First-principles data

* AuInPtSr (space group R3m), neutral missing Pt atom, supercell of 32 atoms: PBEsol density of states within about 0.4 eV of the Fermi level 0.420 states/eV per atom